DFT results

Crystal & Symmetry & System & Functional & Result \\
\hline
BaSrSbI & R3m & - & HSE06 & volume 43.4 Å3/atom \\
V2GaC & R3m & on the lattice of Ta2GaC & HSE06 & average DOS within approximately ±0.2 eV of the Fermi level 0.561 states/eV per atom; average electron speed at the Fermi level 3.279 10⁵ m/s \\